Relaxed structures from a DFT study of the reaction Si-O + HBr → Si-Br + H-O of one molecule with one Si-O bond in amorphous SiO2 of ordinary density, built by bond switching

They can include metastable forms, forms that only their symmetry keeps from distorting, and reference structures, such as a clean host or a free molecule. Many lattices were held, and may come from another functional. Learned potentials proposed many of the starting structures, and made any amorphous part.

A cell of the film after the gas was taken out (72 O and 36 Si atoms), relaxed in r2SCAN+rVV10:
108
Lattice="11.6134 0.1651 0.2211 0.1657 11.8812 -0.0289 0.2211 -0.0281 11.6669" pbc="T T T"
Si 5.801 10.787 0.42
O 10.459 6.229 0.662
Si 1.076 9.695 0.931
Si 11.511 2.862 1.022
O 11.631 8.636 1.048
Si 9.468 5.054 1.112
O 7.218 11.107 1.12
O 11.137 1.314 1.249
O 4.468 2.199 1.171
O 2.468 9.102 1.435
O 1.293 3.039 1.549
O 6.382 4.349 1.498
O 4.774 10.324 1.563
O 10.364 3.819 1.653
O 0.591 10.775 2.024
O 9.657 11.32 1.996
O 8.508 5.652 2.283
Si 8.12 11.638 2.333
Si 10.881 0.174 2.357
Si 3.735 9.387 2.371
O 7.788 1.362 2.547
O 4.301 7.895 2.66
Si 4.216 2.089 2.752
Si 7.119 4.981 2.8
O 3.337 0.756 3.023
Si 1.733 3.538 3.029
O 3.327 3.355 3.218
O 1.458 5.117 3.156
O 6.109 6.021 3.484
O 6.537 8.597 3.544
O 5.549 2.028 3.661
O 11.454 7.312 3.714
Si 5.426 7.458 3.733
O 7.721 10.892 3.727
O 10.876 0.832 3.83
Si 7.154 2.184 3.797
O 7.503 3.76 3.79
O 9.096 8.635 3.834
O 3.352 10.168 3.764
O 0.927 2.667 4.145
Si 0.984 6.227 4.212
Si 7.721 9.373 4.279
Si 3.186 11.704 4.28
Si 10.127 7.671 4.579
Si 0.334 1.249 4.678
O 2.179 7.175 4.736
O 1.528 0.161 4.852
O 7.812 1.539 5.116
O 9.473 6.244 5.082
O 4.771 7.494 5.205
O 4.062 0.224 5.477
O 0.31 5.437 5.47
Si 3.323 7.278 5.881
O 10.637 8.444 5.917
O 7.45 9.269 5.871
Si 10.384 5.486 6.22
O 11.155 1.632 6.289
O 9.976 3.978 6.502
O 3.325 5.836 6.63
Si 7.646 1.135 6.669
Si 4.804 0.353 6.902
O 3.063 8.524 6.907
O 6.066 1.396 6.971
O 8.091 11.463 7.011
Si 10.232 2.565 7.243
Si 7.088 10.191 7.153
O 5.563 10.754 7.157
Si 10.804 7.93 7.439
O 8.753 1.957 7.51
O 10.275 6.395 7.565
O 0.741 7.79 7.632
O 4.043 3.558 7.858
O 3.78 0.901 8.023
Si 3.796 5.147 8.003
Si 1.997 8.665 8.13
O 9.935 8.921 8.353
O 5.156 5.895 8.495
O 7.22 9.372 8.517
O 1.507 10.163 8.527
O 10.996 2.752 8.648
Si 3.553 2.315 8.787
O 1.978 2.545 8.979
O 2.674 5.41 9.162
Si 0.516 2.134 9.483
O 2.629 8.036 9.476
O 0.526 0.537 9.67
Si 0.763 10.838 9.82
Si 10.121 9.079 9.949
Si 5.614 6.177 10.027
O 6.756 7.296 10.042
Si 7.197 8.835 10.029
O 4.334 2.318 10.206
Si 2.769 6.618 10.25
O 10.844 10.491 10.221
O 11.082 7.85 10.387
O 6.27 4.845 10.61
O 8.682 8.999 10.659
O 4.272 6.569 10.882
O 6.166 9.612 10.976
O 11.84 3.063 11.099
O 1.538 10.407 11.173
O 5.368 0.182 11.303
O 6.782 2.453 11.306
O 1.561 6.474 11.312
Si 5.291 1.785 11.395
O 8.705 4.423 11.611
Si 7.131 4.001 11.66
Si 11.708 7.297 11.775

A cell of the film with the gas or its products, at a minimum along the reaction's path (1 Br, 1 H, 72 O and 36 Si atoms), relaxed in r2SCAN+rVV10:
110
Lattice="11.4902 0.0023 0.0494 0.0017 11.7105 0.0344 0.0495 0.0341 11.5699" pbc="T T T"
O 4.98 4.221 0.239
O 2.598 5.815 0.181
O 0.736 7.618 0.239
Si 6 7.658 0.31
Si 1.322 2.015 0.351
Si 4.353 2.72 0.373
O 2.771 2.698 0.642
O 1.391 0.467 0.838
O 0.224 2.922 1.145
Si 8.176 4.24 1.1
Si 1.567 6.565 1.186
O 5.092 6.709 1.246
O 7.058 8.457 1.188
Si 6.82 1.549 1.417
O 7.952 2.694 1.467
O 9.667 4.663 1.524
Si 5.367 5.152 1.523
O 5.265 2.044 1.563
O 6.967 5.041 1.841
O 0.638 5.444 1.9
O 9.303 9.247 2.036
Si 11.121 4.18 2.055
O 2.411 7.417 2.293
Si 1.293 11.487 2.318
Si 7.838 8.761 2.541
O 2.201 10.139 2.489
O 11.232 11.04 2.573
O 7.143 0.61 2.662
O 4.403 4.64 2.686
O 0.2 8.461 2.839
Si 10.571 9.606 2.948
Si 1.785 8.676 3.098
O 1.751 0.942 3.295
O 7.114 9.886 3.431
O 7.881 7.472 3.515
O 10.895 3.745 3.61
Si 7.174 11.385 4.001
O 3.511 2.711 4.246
Si 4.232 4.151 4.199
O 10.069 9.652 4.474
Si 2.497 1.518 4.597
O 8.384 3.755 4.578
O 2.057 8.675 4.682
O 5.714 4.057 4.828
Si 9.964 3.61 4.935
O 3.271 5.255 4.868
O 5.86 11.598 4.912
O 8.523 11.671 4.871
O 9.868 6.922 5.043
Si 8.264 7.202 5.059
O 3.286 0.29 5.266
Si 7.159 4.347 5.477
Si 9.836 10.894 5.462
O 1.361 2.061 5.612
O 7.412 5.939 5.606
O 11.238 11.685 5.615
O 10.186 2.217 5.694
O 0.912 6.273 5.713
O 4.245 9.564 5.672
Si 4.567 11.159 5.763
O 10.406 4.656 6.09
Si 2.43 5.851 6.099
Si 10.833 6.206 6.122
O 7.909 8.426 6.058
Si 2.894 8.746 6.064
Si 11.477 1.434 6.241
O 3.18 7.222 6.56
O 7.177 3.631 6.93
O 9.58 10.294 6.929
O 2.385 4.681 7.216
Si 8.32 9.371 7.311
O 2.079 9.494 7.26
O 4.785 11.446 7.343
O 10.53 6.866 7.565
O 7.148 10.416 7.612
O 4.67 3.368 7.67
O 0.058 1.423 7.809
Si 6.206 3.389 8.195
Si 3.173 3.654 8.198
O 2.48 2.211 8.278
Si 5.718 10.549 8.31
H 0.145 4.08 8.451
O 5.186 9.028 8.529
O 8.709 8.517 8.609
Si 9.504 7.122 8.794
Si 1.782 9.86 8.821
Si 1.286 1.303 8.878
O 6.666 2.019 8.949
O 8.382 5.98 8.863
O 1.651 11.449 8.977
O 6.248 4.63 9.225
O 0.507 9.053 9.426
Br 10.615 4.034 9.495
O 1.426 6.552 9.536
O 3.101 4.412 9.632
O 4.003 6.906 9.666
O 5.779 11.33 9.711
Si 4.309 8.494 9.778
O 2.975 9.381 9.8
Si 7.36 5.485 10.001
Si 2.806 5.915 10.139
Si 6.058 1.123 10.165
O 10.355 7.193 10.16
Si 0.409 7.635 10.229
O 1.002 1.887 10.355
O 4.683 1.89 10.596
O 6.778 6.778 10.763
O 8.098 4.525 11.075
O 5.096 8.765 11.157
O 6.99 0.961 11.485

A cell of the film with the gas or its products, at a minimum along the reaction's path (1 Br, 1 H, 72 O and 36 Si atoms), relaxed in r2SCAN+rVV10:
110
Lattice="11.4902 0.0023 0.0494 0.0017 11.7105 0.0344 0.0495 0.0341 11.5699" pbc="T T T"
O 4.993 4.208 0.239
O 2.603 5.822 0.196
O 0.742 7.623 0.261
Si 6.034 7.655 0.285
Si 1.33 2.018 0.37
Si 4.364 2.71 0.379
O 2.781 2.697 0.654
O 1.4 0.471 0.854
Si 8.182 4.232 1.117
O 0.234 2.935 1.16
Si 1.576 6.571 1.205
O 5.116 6.701 1.206
O 7.072 8.457 1.183
Si 6.832 1.544 1.423
O 7.966 2.686 1.491
O 9.672 4.663 1.548
Si 5.379 5.149 1.516
O 5.276 2.039 1.573
O 6.972 5.032 1.863
O 0.645 5.45 1.922
O 9.307 9.253 2.027
Si 11.128 4.186 2.078
O 2.417 7.423 2.318
Si 1.298 11.492 2.335
Si 7.846 8.76 2.537
O 2.206 10.146 2.511
O 11.235 11.045 2.579
O 7.153 0.593 2.66
O 4.403 4.659 2.68
O 0.201 8.466 2.838
Si 10.572 9.611 2.943
Si 1.782 8.683 3.116
O 1.751 0.951 3.31
O 7.12 9.875 3.437
O 7.891 7.466 3.505
O 10.903 3.745 3.637
Si 7.172 11.377 4.002
O 3.482 2.753 4.249
Si 4.231 4.178 4.196
O 10.056 9.649 4.464
Si 2.492 1.542 4.608
O 8.38 3.721 4.581
O 2.023 8.693 4.706
O 5.712 4.053 4.823
Si 9.957 3.599 4.949
O 3.304 5.309 4.866
O 5.854 11.596 4.902
O 8.513 11.668 4.884
O 9.883 6.931 5.024
Si 8.274 7.195 5.047
O 3.296 0.33 5.285
Si 7.156 4.334 5.472
Si 9.829 10.886 5.458
O 1.35 2.068 5.625
O 7.434 5.923 5.591
O 11.224 11.692 5.579
O 0.916 6.245 5.688
O 4.218 9.587 5.675
O 10.192 2.237 5.76
Si 4.565 11.176 5.768
O 10.355 4.68 6.103
Si 2.442 5.867 6.102
Si 10.843 6.224 6.109
O 7.917 8.409 6.057
Si 2.868 8.777 6.085
Si 11.482 1.413 6.256
O 3.148 7.254 6.585
O 7.173 3.627 6.93
O 9.595 10.274 6.924
O 2.422 4.697 7.206
Si 8.331 9.353 7.311
O 2.067 9.538 7.283
O 4.808 11.457 7.344
O 10.55 6.884 7.551
O 7.163 10.403 7.61
O 4.666 3.363 7.698
O 0.074 1.31 7.815
H 10.272 4.153 7.937
Si 6.205 3.393 8.204
Si 3.161 3.663 8.21
O 2.464 2.223 8.287
Si 5.733 10.549 8.307
O 5.185 9.032 8.512
O 8.712 8.492 8.609
Si 9.534 7.115 8.796
Si 1.288 1.307 8.904
O 8.452 5.932 8.871
Si 1.796 9.88 8.857
O 6.674 2.027 8.96
O 1.71 11.466 9.061
O 6.273 4.646 9.217
Br 10.759 3.938 9.27
O 1.459 6.589 9.55
O 0.512 9.082 9.459
O 3.098 4.417 9.645
O 4.038 6.893 9.68
O 5.804 11.327 9.709
Si 4.33 8.484 9.772
O 2.986 9.352 9.813
Si 7.4 5.473 10.004
Si 6.07 1.121 10.17
Si 2.822 5.923 10.152
O 10.386 7.185 10.159
Si 0.432 7.654 10.247
O 0.986 1.903 10.38
O 4.689 1.873 10.606
O 6.836 6.793 10.739
O 8.086 4.511 11.1
O 5.137 8.769 11.135
O 7.003 0.963 11.49

A cell of the film with the gas or its products, at a minimum along the reaction's path (1 Br, 1 H, 72 O and 36 Si atoms), relaxed in r2SCAN+rVV10:
110
Lattice="11.4902 0.0023 0.0494 0.0017 11.7105 0.0344 0.0495 0.0341 11.5699" pbc="T T T"
O 4.99 4.167 0.174
O 2.554 5.849 0.234
Si 6.068 7.65 0.208
O 0.664 7.613 0.31
Si 1.276 2.037 0.413
Si 4.328 2.689 0.363
O 2.737 2.725 0.596
O 1.407 0.505 0.924
Si 8.148 4.228 1.092
O 5.08 6.698 1.061
O 0.202 2.943 1.224
O 7.065 8.418 1.176
Si 1.518 6.579 1.253
Si 5.349 5.157 1.421
Si 6.789 1.553 1.454
O 7.911 2.703 1.537
O 9.633 4.68 1.519
O 5.221 2.03 1.58
O 6.938 5.07 1.79
O 0.601 5.452 1.982
O 9.241 9.334 2.024
Si 11.064 4.197 2.11
O 2.353 7.455 2.356
Si 1.263 11.529 2.401
Si 7.804 8.768 2.536
O 4.362 4.669 2.573
O 2.166 10.18 2.565
O 11.193 11.095 2.608
O 7.115 0.594 2.682
O 0.135 8.509 2.805
Si 10.514 9.659 2.939
Si 1.704 8.716 3.14
O 1.707 0.971 3.401
O 7.033 9.865 3.43
O 7.891 7.473 3.494
O 10.774 3.718 3.641
Si 7.114 11.362 4.013
Si 4.119 4.334 4.117
O 3.26 2.971 4.244
O 10.009 9.653 4.462
O 8.235 3.675 4.575
O 3.251 5.587 4.645
Si 2.396 1.687 4.661
O 1.87 8.754 4.745
O 5.571 4.165 4.8
O 5.796 11.624 4.903
O 8.438 11.629 4.921
Si 9.818 3.595 4.955
O 9.875 6.97 5.036
Si 8.263 7.187 5.038
O 3.319 0.605 5.408
Si 7.034 4.347 5.457
Si 9.772 10.866 5.477
O 7.407 5.919 5.576
O 11.144 11.711 5.572
O 1.234 2.117 5.704
O 0.889 6.183 5.708
O 4.043 9.758 5.669
O 10.063 2.236 5.778
Si 4.506 11.306 5.795
O 10.203 4.706 6.047
Si 2.469 5.983 5.998
O 7.864 8.403 6.035
Si 10.807 6.189 6.112
Si 2.74 8.891 6.106
Si 11.354 1.429 6.274
O 3.087 7.377 6.566
O 6.97 3.602 6.892
O 9.568 10.225 6.939
O 2.826 4.776 6.986
Si 8.295 9.305 7.307
O 1.963 9.613 7.343
O 4.8 11.549 7.379
O 10.555 6.901 7.539
O 7.138 10.38 7.595
O 11.427 1.185 7.877
O 4.524 3.194 7.891
H 3.279 1.477 8.205
Si 6.092 3.377 8.231
Si 2.999 3.776 8.229
O 2.507 2.069 8.35
Si 5.723 10.575 8.299
Br 0.433 4.035 8.509
O 5.094 9.088 8.456
O 8.64 8.401 8.589
Si 9.533 7.058 8.778
O 8.543 5.798 8.869
Si 1.734 9.925 8.931
Si 1.068 1.315 8.97
O 6.667 2.054 9.008
O 1.648 11.517 9.138
O 6.236 4.68 9.174
O 1.497 6.721 9.579
O 0.457 9.147 9.563
O 3.144 4.514 9.659
O 4.045 6.954 9.732
O 5.836 11.325 9.71
Si 4.313 8.546 9.767
O 2.963 9.41 9.852
Si 7.42 5.423 9.965
O 10.378 7.159 10.145
Si 6.073 1.117 10.195
Si 2.818 5.998 10.198
Si 0.395 7.686 10.291
O 0.835 1.872 10.452
O 4.649 1.803 10.619
O 6.912 6.778 10.694
O 8.061 4.424 11.061
O 5.229 8.82 11.062
O 6.988 0.969 11.524

A cell of the film with the gas or its products, at a minimum along the reaction's path (1 Br, 1 H, 72 O and 36 Si atoms), relaxed in r2SCAN+rVV10:
110
Lattice="11.4902 0.0023 0.0494 0.0017 11.7105 0.0344 0.0495 0.0341 11.5699" pbc="T T T"
O 0.829 7.615 0.101
O 2.601 5.771 0.171
Si 1.278 2.017 0.349
O 4.984 4.137 0.274
H 9.854 6.113 0.263
Si 4.332 2.644 0.395
Si 5.951 7.671 0.354
O 2.745 2.656 0.624
O 1.294 0.469 0.832
Br 9.403 7.313 0.863
Si 1.54 6.55 1.126
O 0.225 2.904 1.202
Si 8.095 4.14 1.171
O 5.065 6.653 1.241
O 6.82 8.598 1.337
Si 6.748 1.442 1.488
O 7.849 2.606 1.542
Si 5.336 5.102 1.545
O 5.188 1.935 1.608
O 9.609 4.459 1.585
O 0.548 5.453 1.806
O 6.919 4.977 1.924
Si 11.102 4.146 2.095
O 2.282 7.427 2.279
O 9.018 9.559 2.321
Si 1.21 11.525 2.337
O 2.095 10.16 2.456
O 7.097 0.519 2.744
O 4.348 4.604 2.692
O 0.048 8.555 2.728
Si 7.589 8.86 2.715
O 11.14 11.138 2.667
Si 1.637 8.703 3.044
Si 10.449 9.714 3.044
O 1.74 0.957 3.309
O 7.717 7.509 3.587
O 10.914 3.771 3.667
O 6.808 9.867 3.691
Si 4.195 4.175 4.225
Si 7.078 11.387 4.15
O 3.427 2.765 4.304
Si 2.419 1.564 4.637
O 8.34 3.751 4.566
O 1.913 8.701 4.634
O 10.166 9.627 4.625
Si 9.914 3.598 4.943
O 5.675 4.05 4.855
O 3.289 5.341 4.864
O 9.823 6.801 4.883
O 5.792 0.056 5.018
O 8.48 11.567 4.968
Si 8.236 7.152 5.067
O 3.203 0.378 5.383
Si 7.125 4.318 5.501
O 1.256 2.116 5.615
O 4.142 9.638 5.585
Si 9.827 10.86 5.592
O 10.088 2.188 5.679
O 7.39 5.906 5.659
O 0.879 6.215 5.673
O 11.2 11.696 5.745
Si 4.483 11.217 5.82
Si 10.788 6.163 6.021
Si 2.789 8.821 5.99
O 10.354 4.618 6.119
Si 2.414 5.889 6.094
O 7.993 8.359 6.114
Si 11.396 1.482 6.286
O 3.073 7.313 6.539
O 7.168 3.588 6.949
O 9.591 10.253 7.061
O 2.467 4.721 7.209
O 2.016 9.628 7.177
O 10.397 6.908 7.389
Si 8.326 9.309 7.379
O 4.716 11.372 7.415
O 7.141 10.371 7.58
O 4.685 3.302 7.705
O 11.459 1.546 7.905
Si 6.216 3.372 8.24
Si 3.186 3.648 8.191
O 2.435 2.232 8.272
Si 5.731 10.502 8.319
O 5.262 8.964 8.542
Si 9.511 7.047 8.727
O 8.665 8.429 8.684
Si 1.78 9.932 8.757
Si 1.216 1.375 8.89
O 6.691 2.022 9.03
O 8.474 5.852 8.97
O 1.577 11.509 9.002
O 6.25 4.648 9.235
O 0.541 9.052 9.34
O 1.572 6.533 9.429
O 3.162 4.371 9.643
O 4.079 6.875 9.684
O 3.007 9.398 9.672
O 5.84 11.288 9.711
Si 4.32 8.474 9.758
O 10.575 6.994 9.914
Si 7.355 5.468 10.071
Si 2.887 5.876 10.133
Si 0.542 7.61 10.083
Si 6.07 1.076 10.204
O 0.898 1.997 10.355
O 4.675 1.813 10.621
O 6.778 6.795 10.809
O 8.022 4.466 11.154
O 5.033 8.752 11.173
O 6.953 0.869 11.553

A cell of the film with the gas or its products, at a minimum along the reaction's path (1 Br, 1 H, 72 O and 36 Si atoms), relaxed in r2SCAN+rVV10:
110
Lattice="11.4902 0.0023 0.0494 0.0017 11.7105 0.0344 0.0495 0.0341 11.5699" pbc="T T T"
O 0.822 7.639 0.133
O 2.59 5.785 0.178
O 4.975 4.127 0.268
Si 5.987 7.643 0.333
H 9.332 8.241 0.298
Si 1.277 2.015 0.352
Si 4.331 2.633 0.395
O 2.744 2.649 0.633
O 1.294 0.463 0.827
Br 9.428 6.994 0.98
Si 1.53 6.554 1.143
O 0.219 2.899 1.203
Si 8.101 4.096 1.178
O 5.097 6.64 1.23
O 6.882 8.572 1.288
Si 6.751 1.415 1.48
Si 5.341 5.084 1.54
O 5.197 1.927 1.603
O 7.872 2.561 1.553
O 9.596 4.449 1.639
O 0.559 5.443 1.831
O 6.918 4.929 1.926
Si 11.107 4.138 2.108
O 2.286 7.423 2.297
O 9.043 9.586 2.304
Si 1.224 11.527 2.336
O 2.108 10.162 2.463
O 7.091 0.478 2.725
O 4.342 4.608 2.689
O 0.056 8.56 2.71
Si 7.638 8.829 2.676
O 11.156 11.146 2.682
Si 1.642 8.706 3.05
Si 10.463 9.72 3.044
O 1.752 0.969 3.296
O 7.751 7.484 3.563
O 10.935 3.759 3.683
O 6.826 9.822 3.653
Si 7.084 11.339 4.127
Si 4.198 4.177 4.223
O 3.421 2.773 4.312
Si 2.423 1.562 4.634
O 8.352 3.746 4.565
O 1.893 8.709 4.644
O 10.183 9.607 4.622
O 5.682 4.036 4.839
O 3.306 5.348 4.872
O 9.824 6.798 4.916
Si 9.924 3.587 4.951
O 8.48 11.53 4.957
O 5.803 11.722 5.032
Si 8.232 7.141 5.057
O 3.215 0.37 5.358
Si 7.128 4.306 5.492
O 1.257 2.091 5.619
O 7.384 5.896 5.649
O 4.136 9.623 5.575
Si 9.825 10.832 5.595
O 10.09 2.174 5.682
O 0.877 6.205 5.665
Si 4.486 11.2 5.802
O 11.191 11.676 5.765
Si 10.793 6.15 6.045
Si 2.78 8.823 5.996
O 10.356 4.605 6.133
Si 2.413 5.89 6.092
O 7.961 8.36 6.081
Si 11.395 1.465 6.293
O 3.059 7.316 6.545
O 7.165 3.574 6.938
O 9.582 10.211 7.058
O 2.457 4.728 7.212
O 2.027 9.635 7.191
O 10.433 6.885 7.429
Si 8.295 9.29 7.358
O 4.709 11.364 7.397
O 7.133 10.373 7.568
O 4.681 3.325 7.71
O 11.46 1.54 7.911
Si 6.216 3.369 8.233
Si 3.18 3.661 8.195
O 2.435 2.244 8.27
Si 5.721 10.495 8.304
O 5.26 8.953 8.52
Si 9.511 7.042 8.742
O 8.598 8.381 8.651
Si 1.806 9.951 8.772
Si 1.221 1.386 8.893
O 6.675 2.011 9.017
O 8.541 5.796 8.999
O 1.603 11.527 9.008
O 6.278 4.643 9.226
O 0.57 9.087 9.373
O 1.516 6.532 9.458
O 3.137 4.381 9.648
O 4.042 6.879 9.67
Si 4.329 8.469 9.747
O 3.037 9.424 9.684
O 5.824 11.278 9.699
O 10.517 7.144 9.972
Si 7.399 5.423 10.081
Si 2.852 5.885 10.138
Si 0.526 7.645 10.116
Si 6.058 1.065 10.194
O 0.899 2.005 10.357
O 4.665 1.802 10.619
O 6.828 6.765 10.802
O 5.072 8.725 11.15
O 8.013 4.388 11.159
O 6.947 0.856 11.539

A cell of the film with the gas or its products, at a minimum along the reaction's path (1 Br, 1 H, 72 O and 36 Si atoms), relaxed in r2SCAN+rVV10:
110
Lattice="11.4902 0.0023 0.0494 0.0017 11.7105 0.0344 0.0495 0.0341 11.5699" pbc="T T T"
O 4.858 4.384 0.22
O 2.644 5.831 0.171
Si 1.498 1.752 0.331
Si 4.416 2.823 0.329
O 0.651 7.435 0.337
O 10.368 3.818 0.404
Si 5.872 7.775 0.351
O 2.839 2.643 0.471
O 1.812 0.216 0.762
Si 1.538 6.363 1.224
O 6.977 8.511 1.225
Si 7.869 4.55 1.3
O 4.904 6.864 1.268
Si 6.905 1.813 1.547
O 0.548 2.365 1.481
O 5.324 2.249 1.572
Si 5.046 5.292 1.557
O 7.987 3.008 1.727
Si 11.265 3.764 1.774
O 0.749 5.071 1.802
Br 9.32 6.124 1.834
O 9.275 9.306 1.991
O 6.569 5.115 2.074
Si 1.495 11.298 2.253
O 2.249 7.172 2.438
O 2.267 9.877 2.435
O 11.382 10.985 2.389
Si 7.786 8.918 2.539
O 4.027 4.719 2.64
O 7.162 0.913 2.844
O 0.109 8.43 2.921
Si 10.571 9.667 2.878
O 10.492 3.55 3.189
Si 1.714 8.52 3.151
O 7.089 10.148 3.284
O 1.958 0.639 3.351
O 7.736 7.748 3.65
Si 7.105 11.541 4.069
O 3.424 2.708 4.201
Si 4.037 4.198 4.164
O 10.004 9.871 4.357
O 8.161 3.752 4.481
Si 2.469 1.482 4.625
Si 9.77 3.604 4.636
O 2.029 8.641 4.72
O 5.54 4.203 4.759
O 3.084 5.271 4.879
O 5.734 11.628 4.915
O 8.378 11.705 5.078
Si 8.123 7.36 5.154
O 9.747 7.243 5.282
Si 7.003 4.424 5.403
O 1.231 2.107 5.465
O 10.361 4.786 5.538
Si 9.756 10.935 5.514
O 3.261 0.464 5.59
O 10.073 2.337 5.581
O 7.357 5.996 5.555
O 11.103 0.075 5.692
O 0.839 6.383 5.798
O 4.108 9.674 5.853
Si 4.535 11.245 5.924
Si 10.742 6.235 6.068
Si 2.798 8.756 6.136
Si 11.351 1.587 6.202
Si 2.34 5.883 6.156
O 7.635 8.512 6.187
O 3.148 7.232 6.61
O 7.041 3.737 6.87
O 9.632 10.116 6.893
O 2.336 4.675 7.23
O 1.871 9.42 7.3
Si 8.337 9.319 7.406
O 4.988 11.535 7.45
O 10.461 6.435 7.644
O 4.616 3.287 7.696
O 11.442 1.686 7.829
O 7.352 10.466 7.913
Si 6.156 3.449 8.188
Si 3.127 3.653 8.214
O 2.401 2.228 8.369
Si 5.872 10.661 8.478
O 8.79 8.328 8.581
O 5.249 9.171 8.656
Si 9.498 6.906 8.84
Si 1.63 9.88 8.843
Si 1.133 1.356 8.865
O 1.364 11.465 8.866
O 6.814 2.16 8.96
O 8.362 5.807 9.057
O 6.099 4.714 9.203
O 3.154 4.48 9.608
O 1.422 6.542 9.564
O 0.456 9.017 9.587
O 3.956 7.055 9.682
O 2.932 9.553 9.746
Si 4.254 8.646 9.815
O 5.981 11.477 9.86
Si 7.162 5.527 10.09
Si 2.839 5.966 10.131
Si 6.274 1.294 10.238
O 10.374 6.998 10.191
Si 0.385 7.556 10.311
O 0.886 1.797 10.414
O 4.87 2.033 10.576
O 6.619 6.891 10.766
O 4.978 8.914 11.231
O 7.745 4.587 11.267
H 10.324 4.69 11.505
O 7.176 1.248 11.602

A cell of the film after the reaction (1 Br, 1 H, 72 O and 36 Si atoms), relaxed in r2SCAN+rVV10:
110
Lattice="11.4902 0.0023 0.0494 0.0017 11.7105 0.0344 0.0495 0.0341 11.5699" pbc="T T T"
O 2.661 5.854 0.138
H 9.994 3.022 0.218
O 4.887 4.335 0.187
Si 1.46 1.806 0.324
Si 4.4 2.795 0.332
O 0.694 7.5 0.292
Si 5.919 7.737 0.326
O 2.815 2.655 0.501
O 10.034 3.867 0.697
O 1.694 0.262 0.756
Si 8.095 4.478 1.183
Si 1.556 6.414 1.173
O 4.985 6.804 1.249
O 6.977 8.539 1.204
O 0.454 2.475 1.4
Si 5.193 5.233 1.517
Si 6.874 1.778 1.55
O 5.293 2.209 1.58
O 7.989 2.934 1.695
O 0.732 5.124 1.722
Br 9.355 6.231 1.794
Si 11.229 3.861 1.885
O 6.734 5.053 1.932
O 9.228 9.353 2.056
Si 1.434 11.337 2.258
O 2.264 7.209 2.401
O 2.234 9.931 2.424
O 11.328 11.011 2.446
O 4.166 4.701 2.621
Si 7.738 8.909 2.555
O 7.135 0.877 2.846
O 0.106 8.437 2.853
Si 10.55 9.661 2.913
Si 1.703 8.548 3.114
O 1.905 0.718 3.312
O 7.019 10.114 3.326
O 10.617 3.692 3.368
O 7.664 7.719 3.645
Si 4.081 4.202 4.143
Si 7.107 11.52 4.084
O 3.41 2.736 4.185
O 10.066 9.782 4.433
O 8.205 3.775 4.505
Si 2.46 1.509 4.603
O 1.991 8.661 4.69
Si 9.795 3.628 4.77
O 5.564 4.155 4.778
O 3.126 5.299 4.829
O 5.775 11.652 4.986
O 8.43 11.668 5.03
O 9.742 7.102 5.13
Si 8.122 7.312 5.123
Si 7.019 4.405 5.424
O 3.256 0.452 5.515
O 1.239 2.112 5.483
Si 9.79 10.907 5.528
O 10.076 2.273 5.581
O 7.323 5.985 5.583
O 11.149 0.041 5.687
O 0.823 6.317 5.723
O 10.306 4.714 5.841
O 4.11 9.667 5.79
Si 4.519 11.242 5.909
Si 2.341 5.881 6.1
Si 10.731 6.24 6.079
Si 2.784 8.776 6.095
Si 11.368 1.553 6.206
O 7.732 8.477 6.177
O 3.102 7.248 6.574
O 7.069 3.686 6.875
O 9.634 10.157 6.943
O 2.362 4.678 7.181
O 1.894 9.48 7.264
Si 8.319 9.355 7.402
O 4.87 11.509 7.469
O 10.469 6.713 7.598
O 4.626 3.291 7.692
O 11.44 1.658 7.833
O 7.278 10.513 7.766
Si 6.166 3.437 8.188
Si 3.134 3.664 8.186
O 2.399 2.243 8.344
Si 5.835 10.649 8.436
O 5.286 9.132 8.62
O 8.696 8.429 8.655
Si 9.482 7.029 8.834
Si 1.675 9.904 8.821
Si 1.146 1.371 8.86
O 1.419 11.492 8.901
O 6.779 2.142 8.984
O 8.404 5.858 8.979
O 6.144 4.725 9.168
O 1.415 6.553 9.535
O 0.492 9.053 9.549
O 3.131 4.475 9.586
O 3.966 7.026 9.617
O 2.98 9.542 9.704
Si 4.285 8.609 9.775
O 5.98 11.437 9.831
Si 7.24 5.515 10.041
Si 2.833 5.97 10.097
Si 6.23 1.253 10.241
O 10.368 7.1 10.174
Si 0.396 7.595 10.274
O 0.856 1.863 10.396
O 4.811 1.959 10.592
O 6.695 6.861 10.756
O 7.843 4.521 11.157
O 4.996 8.849 11.198
O 7.136 1.203 11.601
